Q: What does an optimally tuned hybrid give for potassium cyanide (space group C2/m, #12)?
A: The theoretical band gap is 5.6 eV.

Task: estimate the r²SCAN result for Ge3MoO9 (space group P1, #1).
Answer: volume 12 Å³/atom